First-principles data

HSE06 on r2SCAN geometries run on In-Ga-Zn oxide (amorphous, 3:1:1 metal atomic ratio), H atom (neighbours Ga at 1.58 Å (which has 4 O); nearest O at 2.53 and 2.60 Å; H at 1.77 Å) at an O vacancy holding two H (charge +2; as one H on metal and a hydroxyl; the missing O was bonded to 1 In and 2 Ga; nearest metals Ga at 1.9 Å, Ga at 2.2 Å, In at 2.8 Å, In at 3.4 Å and In at 3.5 Å) (remark: such values missed their lab check, which had only other elements; a learned potential made the glass) finished: ²H C_Q = 0.073 MHz, EFG tensor asymmetry = 0.04